First-principles data

(100) cubic Al$_4$ScY surface [No. 216], terminated by a half-occupied layer of Sc over 2 Al by r²SCAN -> work function φ 3.60 eV
(11$\bar{2}$1) hexagonal AuInYb surface [No. 189], terminated by 2 Au over 2 Yb and, on the other side, terminated by AuIn over Yb by r²SCAN -> average surface energy 0.87 J m-2, average of the principal surface stresses (mean of both faces, tension positive) 0.8 N/m
rhombohedral ordered Mg$_{0.2}$Cd$_{0.8}$S [No. 160], antisite S on the Cd sublattice (SCd), 3a site, fractional coordinates 0, 0, 0.4, growth limit where the defect forms most readily by r2SCAN+rVV10 with HSE06 band edges -> defect formation energy at mid-gap 2.09 eV
Cu2ZnGeTe4 [I-4], Mg on Cu's site, site 2c at 0 0.5 0.25, in the growth that favours it most by r2SCAN+rVV10 with HSE06 band edges -> defect formation energy at mid-gap 0.59 eV
(010) monoclinic CaLa$_2$MoO$_6$ surface [No. 14], terminated by O over O and LaO by r2SCAN+U -> theoretical surface gap 1.68 eV
(001) monoclinic CrLa$_2$S$_6$Sc surface [No. 14], terminated by a half-occupied layer of La$_2$S$_2$ over 2 S, ScCr, 2 S and La$_2$S$_2$, from the bulk band edges by r²SCAN -> IP 4.95 eV
(001) monoclinic Ba$_2$ClF$_7$Ni$_2$ surface [No. 11], terminated by Cl over Ba, from the bulk band edges by HSE -> IP 7.20 eV
YBS3O12 [C2/c], Mg on Y's site, in the growth that favours it most by r2SCAN with HSE06 band edges (remark: further charges may be stable) -> defect formation energy at mid-gap -0.11 eV
SrCaNF [R3m], N vacancy by HSE (remark: further charges may be stable) -> trap level E$_t$ − E$_v$ (3+/2+) 0.29 eV, trap depth E$_c$ − E$_t$ (3+/2+) 2.56 eV, trap level E$_t$ − E$_v$ (2+/+) 1.43 eV, trap depth E$_c$ − E$_t$ (2+/+) 1.42 eV, trap level E$_t$ − E$_v$ (+/0) 2.83 eV, trap depth E$_c$ − E$_t$ (+/0) 0.02 eV
triclinic Mg$_4$N$_4$Ti [No. 2], S-for-N substitution (SN), Wyckoff site 2i, x = 0.34, y = 0.32, z = 0.53 by r2SCAN with HSE06 band edges (remark: further charges may be stable) -> trap depth E$_c$ − E$_t$ (+/0) 0.04 eV
orthorhombic B$_2$BaSe$_6$ [No. 64], neutral Ba vacancy (VBa), under barium-rich conditions by r²SCAN -> energy of formation with atoms fixed at their unrelaxed positions 6.98 eV
tetragonal AgF$_6$MgY [No. 102], Zr-for-Y substitution (ZrY) by r2SCAN with HSE06 band edges -> trap level E$_t$ − E$_v$ (+/0) 3.92 eV, trap depth E$_c$ − E$_t$ (+/0) 1.01 eV, trap level E$_t$ − E$_v$ (0/-) 4.40 eV, trap depth E$_c$ − E$_t$ (0/-) 0.53 eV
orthorhombic Ba$_2$Bi$_2$Zn [No. 72], Bi vacancy (VBi), in the growth regime where the defect forms most readily by r2SCAN+rVV10 with HSE06 band edges (remark: further charges may be stable) -> defect formation energy at mid-gap 1.71 eV
(001) tetragonal Bi$_2$NbTi$_5$ surface [No. 115], terminated by Ti over Bi by r²SCAN -> work function φ 3.04 eV
cubic GaP [No. 216], interstitial Be (Be$_\text{i}$) diffusion, zinc-blende, charge state +2 by HSE -> 3D migration energy barrier E$_m$ 0.98 eV
(10$\bar{1}$) monoclinic Fe$_2$O$_{12}$Se$_3$ surface [No. 14], terminated by 3 O over O, Se and O by r2SCAN+U -> E$_{surf}$ 0.56 J m-2